First-principles data

[r²SCAN+rVV10] α-cristobalite SiO2(101) surface with a single-silanol density of 4.9 nm⁻², reaction O-Si(nPr)(OMe)2* + H2O + H2O → O-Si(nPr)(OH)(OMe)* + MeOH + H2O (co-reactant's ligand exchange; following O-H* + Si(nPr)(OMe)3 → O-Si(nPr)(OMe)2* + MeOH; the grafted Si is bonded to one O of the surface), 1.63 nm² cell (remark: not checked against measurements): coadsorption energy E_co-ads of both molecules before they react, negative if bound = -1.25 eV, reaction energy after desorption of the gaseous product, relative to the separated reactants = 0.05 eV, reaction energy from separated reactants to separated products, best site found = -0.04 eV, reaction energy ΔE, separated reactants → adsorbed products (before desorption) = -1.04 eV, total E_des of the two product gases = 1.09 eV
[LAK on r²SCAN geometries] amorphous form of InGaZnO4, Zn atom (bonded to 4 O; 3.41 Å from the defect) at interstitial H (charge -1; as a hydroxyl; nearest metals Zn at 2.3 Å, Ga at 2.5 Å, Zn at 2.8 Å, Ga at 2.9 Å and Ga at 3.2 Å) (remark: such values missed their lab check; a learned potential made the glass; it may ionize in a larger cell; metals trap two of the electrons, and in HSE06 such forms are almost never as stable as charge +1; includes a lasting rearrangement of the glass): zinc-67 quadrupolar coupling C_Q = 32.2 MHz